The reaction N-H* + HfCl4 → N-HfCl3* + HCl at a full inhibitor layer of methanesulfonic acid (bound by MeSO3H + NH2* → CH3SO3* + NH3; 3.4 per nm²), less one molecule per cell, on a-Si3N4 with 4.3 NH2/nm² and 4.3 NH/nm² (1.16 nm² supercell) was studied in ωB97M-V//r²SCAN+rVV10 (remark: not checked against measurements; an unconfirmed saddle; its edge-sharing tetrahedra may be unusually reactive; one patch of a glass that a learned potential made; the slab has a lower form), where its ΔETS (vs. separated reactants) equals -0.11 eV, its activation barrier relative to the adsorbed state equals 1.20 eV and its change in transition-state energy due to the inhibitor (inhibited − uninhibited, most favorable site on each) equals 1.21 eV.

The reaction HfCp(NMe2)3 → C11H22HfN3* + H* (by C-H scission; HfCp(NMe2)3 = (cyclopentadienyl)tris(dimethylamido)hafnium) at a full inhibitor layer of 1,3-dimethylimidazol-2-ylidene (bound by IMe → C5H7N2* + ½ H2; 3.4 per nm²) on clean W(110) surface (1.48 nm² supercell) was studied in rev-vdW-DF2//r²SCAN+rVV10 (remark: not checked against measurements; an unconfirmed saddle), where its ΔETS (vs. separated reactants) equals 1.29 eV, its activation barrier relative to the adsorbed state equals 2.00 eV and its change in transition-state energy due to the inhibitor (inhibited − uninhibited, most favorable site on each) equals 3.96 eV.

The reaction [C2H3O2]* + Ta(NMe2)5 → NMe2* + [C2H3O2]Ta(NMe2)4* (Ta(NMe2)5 = pentakis(dimethylamido)tantalum) at a full inhibitor layer of acetic acid (bound by AcOH → C2H3O2* + ½ H2; 6.7 per nm²), less one molecule per cell, on bare Cu(111) (1.48 nm² cell) was studied in optB88-vdW//r²SCAN+rVV10 (remark: not checked against measurements; a surface atom is drawn up, over an unknown barrier; from a constrained structure, not a true saddle; the constraint may raise the top), where its ΔETS (vs. separated reactants) equals 0.51 eV and its activation barrier relative to the adsorbed state equals 1.56 eV.

Within optB88-vdW//r²SCAN+rVV10, the reaction [C5H7O2]* + Ru(tmm)(CO)3 → [C5H7O2]Ru(tmm)(CO)2* + CO (Ru(tmm)(CO)3 = tricarbonyl(trimethylenemethane)ruthenium) at a full inhibitor layer of acetylacetone (enol) (bound by Hacac + OH* → C5H7O2* + H2O; 3.6 per nm²), less one molecule per cell, on amorphous Al2O3 surface bearing 7.2 OH groups per nm² (1.11 nm² supercell) (remark: not checked against measurements; an unconfirmed saddle; one patch of a glass that a learned potential made; the slab has a lower form) is found to have a ΔETS (vs. separated reactants) of 1.23 eV and an activation barrier relative to the adsorbed state of 1.83 eV.

The reaction O-H* + HfI4 → O-HfI3* + HI at a full inhibitor layer of butylphosphonic acid (bound by BuPO3H2 + OH* → PC4H10O3* + H2O; 3.3 per nm²), less one molecule per cell, on amorphous HfO2 surface bearing 6.7 OH groups per nm² (1.19 nm² supercell) was studied in r²SCAN+rVV10 (remark: not checked against measurements; from a constrained structure, not a true saddle; one patch of a glass that a learned potential made; the products lie above the transition state), where its ΔETS (vs. separated reactants) equals -0.57 eV and its change in transition-state energy due to the inhibitor (inhibited − uninhibited, most favorable site on each) equals 1.57 eV.

The reaction Ru(EtCp)(NC4H4) → Ru(EtCp)* + NC4H4* (Ru(EtCp)(NC4H4) = (ethylcyclopentadienyl)(pyrrolyl)ruthenium) at a full inhibitor layer of butanethiol (bound by BuSH → C4H9S* + ½ H2; 5.7 per nm²) on clean Ru(0001) surface (1.57 nm² supercell) was studied in rev-vdW-DF2//r²SCAN+rVV10 (remark: not checked against measurements; from a constrained structure, not a true saddle; the inhibitors move aside, over an unknown barrier), where its ΔETS (vs. separated reactants) equals 5.58 eV, its activation barrier relative to the adsorbed state equals 6.03 eV and its change in transition-state energy due to the inhibitor (inhibited − uninhibited, most favorable site on each) equals 8.75 eV.

Within r²SCAN+rVV10, the reaction Mo(cht)(CO)3 → Mo(cht)(CO)2* + CO (Mo(cht)(CO)3 = tricarbonyl(cycloheptatriene)molybdenum) at a full inhibitor layer of trimethoxy(propyl)silane (bound by Si(nPr)(OMe)3 + H* → SiC5H13O2* + CH4O; 2.8 per nm²), less one molecule per cell, on amorphous SiO2 surface bearing 4.1 OH groups per nm² (1.45 nm² supercell) (remark: not checked against measurements; from a constrained structure, not a true saddle; one patch of a glass that a learned potential made; the slab has a lower form) is found to have a ΔETS (vs. separated reactants) of 0.53 eV, an activation barrier relative to the adsorbed state of 1.48 eV and a change in transition-state energy due to the inhibitor (inhibited − uninhibited, most favorable site on each) of -0.15 eV.

The reaction Si-N + HCl → Si-Cl + H-N of one molecule with one Si-N bond in amorphous SiOCN with 11 at.% H (Si40O40N18C10H14 model) (single bond of length 1.72 Å chosen for a low saddle-point energy, nearest neighbours 1 O and 3 N for the attacked Si, 1 H and 2 Si for the leaving N, angles to the bond at the latter 116° and 116°) was studied in r²SCAN+rVV10 (remark: barely checked against measurements; the glass is a bond-switching model; probably about 0.2 eV too low, to judge by coupled cluster on molecules; the highest of 2 saddles; the attacked bond doesn't fully break), where its barrier height ΔE‡ relative to the infinitely separated molecule and glass equals -0.48 eV and its transition-state energy above the molecule's lowest state beside the bond equals 0.07 eV.

Within r²SCAN+rVV10, the reaction O-H* + TiCl4 → O-TiCl3* + HCl at a full inhibitor layer of butanethiol (bound by BuSH + OH* → C4H9S* + H2O; 2.7 per nm²), less one molecule per cell, on amorphous TiO2 surface bearing 4.1 OH groups per nm² (1.46 nm² supercell) (remark: not checked against measurements; a higher saddle may lie on the way; an unconfirmed saddle; one patch of a glass that a learned potential made) is found to have a ΔETS (vs. separated reactants) of -0.62 eV, an activation barrier relative to the adsorbed state of 0.91 eV and a change in transition-state energy due to the inhibitor (inhibited − uninhibited, most favorable site on each) of 0.45 eV.

The reaction [C2H3O2]* + HfCl4 → Cl* + [C2H3O2]HfCl3* at a full inhibitor layer of acetic acid (bound by AcOH + OH* → C2H3O2* + H2O; 5.7 per nm²) on wurtzite CoO(0001) with 5.7 bridging OH per nm² (a model of cobalt's native oxide) (1.40 nm² cell) was studied in HSE06-D3(BJ)//r²SCAN+rVV10 (remark: not checked against measurements; a higher saddle may lie on the way; an unconfirmed saddle), where its ΔETS (vs. separated reactants) equals -0.40 eV and its activation barrier relative to the adsorbed state equals 0.15 eV.

The reaction Ru(tmm)(CO)3 → Ru(tmm)(CO)2* + CO* (Ru(tmm)(CO)3 = tricarbonyl(trimethylenemethane)ruthenium) at a full inhibitor layer of N,N-dimethylaniline (bound by PhNMe2 → C8H10N* + ½ H2; 2.2 per nm²) on bare TiN(100) (1.78 nm² cell) was studied in optB88-vdW//r²SCAN+rVV10 (remark: not checked against measurements), where its ΔETS (vs. separated reactants) equals 1.27 eV, its change in transition-state energy due to the inhibitor (inhibited − uninhibited, most favorable site on each) equals 1.85 eV and its energy of the adsorbed products relative to the separated reactants equals 0.58 eV.

Within r²SCAN+rVV10, the reaction [C6H5N]H* + MoO2Br2 → [C6H5N]MoO2Br* + HBr at a full inhibitor layer of aniline (bound by aniline → C6H6N* + ½ H2; 2.6 per nm²) on bare Mo(110) (1.54 nm² cell) (remark: not checked against measurements) is found to have a ΔETS (vs. separated reactants) of 0.49 eV, an activation barrier relative to the adsorbed state of 1.90 eV, an energy of the adsorbed products relative to the separated reactants of -0.39 eV and a reaction energy from the separated reactants to the separated products of 0.03 eV.